Computed values

CuYP (P-6m2), (11-20) facet, d$_{slab}$ = 5.8 Å
functional: DFT (LDA)
workfunction: 4.0 eV

ZnRhSr, slab model of the (100) surface, ~9 Å thick, indexed on the ordered crystal's axes, outermost Rh replaced by Ru
functional: DFT (PBEsol)
workfunction: 2.1 eV

BaCaMg (C2/m)
functional: DFT (PBEsol)
density of states within about 0.4 eV of the Fermi energy: 1.240 states/eV per atom

Cu$_{4}$Mg$_{4}$ScCa (P-1)
functional: MACE-MPA-0 (machine-learned potential)
remark: doubtful: the cell and its end members may not have kept one structure
mixing enthalpy with respect to C2/m CaMg$_{2}$Cu$_{2}$ and C2/m ScMg$_{2}$Cu$_{2}$: 38.98 meV atom⁻¹

Ba4SbTe2Br (I4/mmm), (100) surface, 3.4 Å film
functional: hybrid DFT (HSE06)
surface energy: 0.3 J m-2

fluorite-type In$_{2}$Pt, tin on the platinum site, 1-in-8 replacement
functional: hybrid DFT (HSE06)
substitutional energy: 2.0 eV

Bi$_{8}$Ni$_{3}$La$_{4}$ (P-4m2), tin on the bismuth site (site 2 of 4), 1-in-16 replacement
functional: DFT (PBEsol)
substitutional energy: 0.3 eV

Fe$_{10}$O$_{11}$ (P-1), cobalt on the iron site (site 3 of 5), 1-in-20 replacement
functional: DFT (PBEsol)
remark: not the ground state
substitutional energy: 0.6 eV

Au$_{2}$AgNa$_{3}$C$_{6}$ (C2/m)
functional: DFT (r2SCAN)
V/N: 18 A^3/atom

NiIn6Bi2 (P-62m), (10-10) surface, 20.6 Å film
functional: r2SCAN+rVV10
remark: doubtful: the cells may differ in a second way, such as a distortion that only some of them made, so their differences needn't come from the stated change
surface energy: 0.5 J m-2

ordered KNa$_{0.5}$Li$_{0.5}$Te (P-4m2)
functional: GW (G₀W₀@PBE)
calculated max. energy gap near E$_{F}$: 3.545 eV
calculated HOMO-LUMO gap: 3.545 eV

Ti$_{2}$LaKO$_{6}$ (P4/mmm), nitrogen on the oxygen site (site 2 of 3), 8.33% N doping
functional: DFT (r2SCAN)
total spin magnetic moment of the cell: 1 Bohr magnetons
maximum site-projected spin moment: 0.540 Bohr magnetons

Au$_{4}$PtNiCd$_{6}$ (I4/mmm)
functional: MS0
remark: doubtful: it includes the strain energy of another functional's geometry
mixing enthalpy with respect to P4/mmm Cd$_{3}$PtAu$_{2}$ and P4/mmm Cd$_{3}$NiAu$_{2}$: -4.643 meV atom⁻¹

ordered In$_{0.5}$Al$_{0.5}$S (Ima2)
functional: hybrid DFT (HSE06)
V/N: 24 A^3/atom

C$_{2}$NH$_{8}$Br (P2$_{1}$/m), tellurium on the bromine site, 1-in-4 replacement
functional: GW (G₀W₀@r2SCAN)
calculated max. energy gap near E$_{F}$: 3.357 eV
calculated HOMO-LUMO gap: 2.735 eV

Mg2Th (Fd-3m), Er substituting for Th, 1 in 8
functional: MACE-MPA-0 (machine-learned potential)
substitutional energy: -0.1 eV

Cd$_{3}$S$_{2}$Te (P3m1), (11-20) facet, d$_{slab}$ = 10.7 Å
functional: hybrid DFT (HSE06)
calculated E$_{gap}$: 1.9 eV

Fe$_{5}$Mn$_{2}$ (P-1), (010) facet, d$_{slab}$ = 10.6 Å
functional: HSE12s
remark: doubtful: it includes the strain energy of another functional's geometry
surface energy: 1.6 J m-2

AgPt$_{2}$S$_{3}$ (P-3m1)
functional: hybrid DFT (HSE06)
calculated max. energy gap near E$_{F}$: 0.935 eV
calculated HOMO-LUMO gap: 0.935 eV

Pt2Cu (P3m1), Mn substituting for Cu (next to 3 Cu and 9 Pt), 1 in 12
functional: SevenNet-0 (machine-learned potential)
substitutional energy: -0.8 eV

NiV$_{2}$Si$_{2}$ (C2/m), iron on the nickel site, 1-in-6 replacement
functional: DFT (PBEsol)
substitutional energy: 0.6 eV

calcium carbonate-IIIb, (001) facet, d$_{slab}$ = 12.4 Å
functional: HISS
calculated minimum direct band gap: 6.997 eV

CuPt$_{4}$Nb$_{5}$ (P4/mmm), neutral niobium-on-platinum antisite (site 1 of 2), 40-atom supercell
functional: DFT (r2SCAN)
mean outward relaxation of the nearest neighbours around the defect: 0.017 angstrom
maximum displacement of a host atom from its unrelaxed position: 0.070 angstrom

GaNi$_{14}$Cr (P4/mmm), neutral gallium-on-nickel antisite (site 2 of 5), 32-atom cell, μ$_{i}$ = μ$_{i}$(pure element)
functional: mBEEF
remark: doubtful: it includes the strain energy of another functional's geometry
ΔE$_{f}$: -1.5 eV